crystal & space group & functional & result \\
\hline
Br7 In1 Mg2 Rb2 & No. 139 & r2SCAN+rVV10 & field gradient Vzz (Rb) -1.14 ×10²¹ V/m²; field gradient's asymmetry (Rb) 0.00; quadrupole coupling size (Rb) 3.67 MHz; highest NQR line (Rb) 1.83 MHz; field gradient Vzz (Mg) -0.29 ×10²¹ V/m²; field gradient's asymmetry (Mg) 0.00 \\
C20H6F12O12S4 & No. 2 & r2SCAN+rVV10 & electron mass (at 9° from a) 7.4 m_e; electron mass (at 16° from the normal to the ac plane) 16 m_e \\
Cl2 F4 Na2 Tc1 & No. 12 & DFT (r2SCAN) & quadrupole coupling size (Tc) 19.4 MHz; highest NQR line (Tc) 3.20 MHz; field gradient Vzz (Cl) 15.3 ×10²¹ V/m²; field gradient's asymmetry (Cl) 0.41; quadrupole coupling size (Cl) 30.2 MHz; highest NQR line (Cl) 15.5 MHz \\
Ni1 Se5 Ta1 & No. 63 & r2SCAN+rVV10 & theoretical band gap 0.00 eV \\
In5 La4 Ni2 & No. 10 & DFT (r2SCAN) & colour CIELAB (L*) 79; colour CIELAB (a*) 0.00; colour CIELAB (b*) 4; colour CIELAB (C*) 4 \\
Li1 Na2 O4 V1 & No. 31 & r2SCAN shifted to the HSE06 gap & refractive index at long wavelengths 1.74; electronic permittivity 3.04; refractive index at 589 nm 1.78; birefringence at long wavelengths 0.007; birefringence at 589 nm 0.009; Abbe number 30 \\
In1 S5 Sr2 Tb1 & No. 36 & DFT (r2SCAN) & electron density of states mass 0.46 m_e; effective density of conduction states at 300 K 7.7e+18 per cm³; distance to the next conduction band 0.24 eV; hole mass 1.6 m_e; hole density of states mass 1.6 m_e; effective density of valence states at 300 K 4.9e+19 per cm³ \\
CrFe2 & P-3m1 & DFT (r2SCAN) & states at the Fermi level per eV per atom of its element (Cr 3d) 1.29; states at the Fermi level per eV per atom of its element (Fe 3d) 0.45 \\